Calculated properties

crystal & space group & system & method & result \\
\hline
SrScF5 & P-1 & - & PET-MAD-S 1.6 (machine-learned potential) & bulk modulus 38 GPa \\
MgPb$_{2}$I$_{6}$ & C2/m & -1.5% uniaxial strain along [010] & rVV10 & volume per atom 40.4 Å³ per atom \\